When transition state 1 of the Si(OSiH3)(OH)2-OSiH3 + HF2⁻ reaction in water (Si–O scission, cluster model of SiO2) (6 further explicit waters, etchant at 1 mol/L, associative path; at this point: Si-F forms) is calculated with ωB97M-V/SMD//B3LYP-D4, the bond order (Wiberg) of the Si–O linkage to the departing fragment is 0.70, the IAO net charge q(Si) of the central atom is 1.89 e, the charge of the departing O atom in the intrinsic atomic orbital basis is -1.01 e and the WBI(Si–F, forming) is 0.26.